First-principles data

## Ru<sub>2</sub>CoPtNi<sub>2</sub> intermetallic (P4mm, No. 99)
LDA results
atomic volume: 11.9 Å³ per atom